First-principles data

At the LAK on r²SCAN geometries level, an O atom (bonded to 3 In and 1 Zn; 2.87 Å from the defect) at interstitial H (charge -1; as a hydroxyl; nearest metals In at 2.5 Å, Zn at 2.6 Å, In at 2.7 Å, In at 2.9 Å and In at 2.9 Å) in amorphous In-Zn oxide (In:Zn = 2:1) (remark: such values missed their lab check; a learned potential made the glass; it may ionize in a larger cell; metals trap two of the electrons, and in HSE06 such forms are almost never as stable as charge +1; includes a lasting rearrangement of the glass; the sign means little, as η is near 1) shows a ¹⁷O quadrupole coupling constant (C_Q) of 1.86 MHz.

According to rev-vdW-DF2, interstitial Ti inside the layer of free-standing monolayer InSe (remark: such values missed their lab check) has a (2+/+) thermodynamic transition level above the valence band edge of -0.13 eV, a (2+/+) thermodynamic transition level below the conduction band edge of 1.60 eV and a defect level ε(+2/+1) with respect to the vacuum level of -6.29 eV.

At the ωB97M(2)//PBE0-D3(BJ) level, the gas-phase reaction Fe(iPr-amd)3 + H2O → Fe(OH)(iPr-amd)2 + HiPr-amd (iPr-amd: N,N'-diisopropylacetamidinato) (remark: not checked against measurements; a ground state's spin is unsure; the barrier from the reactants' complex may be much higher) shows a ΔH‡ (298 K), one step, relative to separated reactants of 35.2 kJ/mol.

According to r²SCAN on r²SCAN+rVV10 geometries, the adsorbed product of the step O-H* + MoO2Cl2 → O-MoO2Cl* + HCl on hydroxylated (001) face of anatase-phase TiO2 bearing 4.7 terminal OH groups per square nanometer (surface coverage 0.78 nm⁻²) (remark: the real surface's full reconstruction is left out; the product may have lower forms) has an adsorbate-induced vacuum level shift relative to the adsorbate-free surface of 0.19 eV.

According to rev-vdW-DF2, O2(ads) on Rh(111) with an initial acetylacetonate coverage of 1.3 per nm² (1.57 nm² cell, acac: acetylacetonate) has a Bader net charge Q_ads of -0.78 e, an adsorbate-induced work function change of 0.13 eV and a top harmonic vibrational frequency of the adsorbed species of 675 1/cm.

At the r²SCAN+rVV10 level, iPrOH adsorbed on bare Co(0001) (coverage 1.19 per nm², intact) shows a deformation energy of the surface of 0.08 eV, a ΔE_def of the adsorbate of 0.04 eV, an adsorbate-surface interaction energy E_int at the adsorbed geometry of -0.96 eV and a nonlocal dispersion component of E_ads of -0.35 eV.

At the ωB97M-V//PBE0-D3(BJ) level, the gas-phase reaction [CdCl2]2 → 2 CdCl2 (remark: not checked against measurements) shows an enthalpy of dissociation at 298 K of 92.9 kJ/mol, a reaction free energy at 298 K and 1 bar of 54 kJ/mol, a reaction free energy at 500 K and 1 bar of 26 kJ/mol and a reaction free energy at 700 K and 1 bar of -2 kJ/mol.

At the ωB97M-V//ωB97X-D3(BJ) level, the gas-phase dissociative ionization e⁻ + GaMe(NMe3) → Ga(NMe3)⁺ + CH3 + 2 e⁻ (remark: not checked against measurements) shows a reaction threshold energy from thermochemistry at 0 K of 7.34 eV.

According to r²SCAN+rVV10, zinc-blende-type GaN alloyed with Ca and Hf at cation fractions of 12.5% and 12.5%, respectively (fully relaxed, single Ga36Ca6Hf6N48 SQS) has an average effective coordination number of Ga of 3.9, an average bond distance of Ga to its bonded neighbors of 1.962 angstrom, an average effective coordination number of Hf of 4.0, an average bond distance of Hf to its bonded neighbors of 2.039 angstrom, an average effective coordination number of Ca of 4.0 and an average bond distance of Ca to its bonded neighbors of 2.264 angstrom.

At the rev-vdW-DF2 level, Ru(CO)2* dissociation into Ru(CO)* and CO* on Ru(10-11) (remark: this method puts whole depositions too far uphill) shows a reaction energy with each species adsorbed separately of -0.04 eV.

According to r²SCAN+rVV10, the reaction HCl(g) → HCl(surface, split or whole) on initially bare MgO(100), after adsorbing 11.4 HCl per nm² (1.41 nm² cell) (remark: not checked against measurements; a rebuilt layer, which a real surface needn't reach) has a mean energy change of the reaction on going from zero to this coverage of -1.25 eV and an incremental reaction energy, averaged from 8.5 per nm² up to this coverage of -1.07 eV.

According to LAK on r²SCAN geometries, an O atom (bonded to 1 In, 1 Ga and 2 Zn; 3.76 Å from the defect) at interstitial H (charge +1; as a hydroxyl; nearest metals Zn at 2.3 Å, In at 2.6 Å, Ga at 2.6 Å, Zn at 2.7 Å and In at 3.0 Å) in amorphous InGaZnO4 (cooled at 270 K/ps) (remark: such values missed their lab check; a learned potential made the glass) has a ¹⁷O quadrupole coupling constant (C_Q) of 2.45 MHz.

According to r²SCAN, an O atom (bonded to 4 In; to 3 In without the defect; 3.79 Å from the defect) at an O vacancy holding one H (charge -1; as H on metal; the missing O was bonded to 3 In and 1 Zn; nearest metals In at 1.7 Å, Zn at 2.1 Å, In at 2.5 Å, In at 2.6 Å and In at 3.4 Å) in amorphous phase of In-Ga-Zn-O with 5:1:3 cation stoichiometry (remark: such values missed their lab check; a learned potential made the glass; it may ionize in a larger cell; metals trap two of the electrons, and in HSE06 such forms are almost never as stable as charge +1) has a ¹⁷O quadrupole coupling constant (C_Q) of 2.21 MHz and an electric-field-gradient (EFG) asymmetry η of 0.80.

At the r²SCAN with HSE06 band edges level, a Cr substitutional on B (CrB) in c-boron monoarsenide (remark: less sure for a partly filled d or f shell; a charge may not be stable; this method missed its lab check) shows a (0/2-) thermodynamic transition level above the valence band edge of 1.80 eV and a (0/2-) thermodynamic transition level below the conduction band edge of 0.02 eV.

According to ωB97M-V/SMD//B3LYP-D4 with no outer waters, [TaF5(OH)]⁻ in aqueous solution (singlet octahedral complex) has a Ta partial atomic charge (IAO) of 2.17 e, an average IAO charge per F ligand of -0.57 e, an IAO charge on the hydroxide ligand of -0.33 e and a max q_IAO(H) of 0.435 e.

At the r²SCAN+rVV10 level, Ta_3 cluster supported on a WSe2 monolayer (most stable horizontal arrangement) shows a shortest Ta-Ta bond length in the cluster of 2.51 angstrom, a shortest bond length to surface Se of 2.51 angstrom, a net atomic charge summed over the cluster, Bader method of 1.78 e, a Hirshfeld net spin population N↑ − N↓ of the cluster of 0.9 μB and a cluster adhesion energy referenced to the unrelaxed gas-phase cluster in its supported shape (positive means bound) of 3.51 eV.